C in Fd-3m, Au on C's site, charge +2, spin 1/2, about C3v symmetry, nucleus: C with 4 C at 1.52 to 1.54 Å, 3.64 Å from the atom with the most spin, mean of 3 alike | HSE | isotropic ¹³C hyperfine coupling constant: 7.58 MHz | dipolar ¹³C hyperfine coupling constant T (A∥ = a_iso + 2T): 1.55 MHz | ∫(ρ↑ − ρ↓) dV over the atom's Voronoi cell: 0.010 electrons | s contribution to the site's PAW-sphere spin magnetisation: 0.001 electrons | PAW-sphere p spin population of the atom: 0.006 electrons
4H-SiC in P6_3mc, Ga–H complex (Ga_Si–H_i), 4H polytype, charge -1, spin 1/2, on the quasi-cubic site of Si, about Cs symmetry, nucleus: C with 4 Si at 1.88 to 1.91 Å, 2.3 Å from the atom with the most spin | r2SCAN on HSE06 geometries (remark: this charge is never the stable one; in a test radical the isotropic part was over 25% off the all-electron value) | isotropic ¹³C hyperfine coupling constant: 22.0 MHz | dipolar ¹³C hyperfine coupling constant T (A∥ = a_iso + 2T): 4.45 MHz